Simulation summary

## CdCl2-type CdBr$_{2}$, pressurized to 2 GPa
PBE+D3(BJ) results
change in volume: -7.493 %

## Os [P63/mmc], at 1.5 GPa
DFT (PBEsol) results
change in volume: -0.344 %

## AlB2-type TiB2 [P6/mmm], at 5 GPa
DFT (PBEsol) results
change in volume: -1.824 %

## Ta$_{2}$Si [#140], pressurized to 8 GPa
DFT (PBEsol) results
change in volume: -3.233 %

## wurtzite ZnS [#186], pressurized to 8 GPa
DFT (PBEsol) results
change in volume: -7.872 %

## ordered AlP$_{0.5}$Sb$_{0.5}$ [#156], pressurized to 0.5 GPa
DFT (PBEsol) results
change in volume: -0.745 %

## rutile IrO$_{2}$, pressurized to 12 GPa
DFT (PBEsol) results
change in volume: -3.690 %

## zincite (ZnO), pressurized to 2 GPa
DFT (PBEsol) results
change in volume: -1.292 %